Crystal	Symmetry	Method	Result
Na$_{2}$LuAgI$_{6}$	Fm-3m	PBEsol	calculated density 4.556 g/cc; average distance from each atom to its closest neighbor 3.158 Å; lattice parameter a 11.67 Å; mean distance d$_{avg}$ of the 12 nearest atoms from the Na site 4.126 Å
ScIn$_{2}$GaO$_{6}$	R3	WC	calculated E$_{g}$ (direct) 2.722 eV